Within r2SCAN+rVV10, the reaction H2O(g) + CH3* → OH* + CH4(g) (exchange with a surface group; the molecule's H atom bonds to the surface group's C atom, and the rest of the molecule stays on the surface) at a surface Ga atom on otherwise H-covered GaN(0001) (H on three top atoms in four, a neighbouring Ga bears H, 1.05 nm² cell) is found to have a Bader charge of the reacting Ga atom at the transition state of 1.64 e, a Bader charge of the reacting C atom at the transition state of -0.50 e, a Bader charge of the reacting O atom at the transition state of -1.21 e and a Bader charge of the reacting H atom at the transition state of 0.44 e.

The etch step *GaF2 + F2(g) → *GaF2-F + F (on 1 P), where F is shared with Ga (F2 splitting its F-F bond; once the site has reacted with 2 F2) on bare GaP(110) (1.25 nm² cell) was studied in r2SCAN+rVV10 (remark: the molecule first splits at other atoms; the saddle covers only a later part of the step; charges from the smooth valence density), where its Bader charge of the reacting Ga atom at the transition state equals 1.68 e and its Bader charge of the reacting P atom at the transition state equals 0.28 e.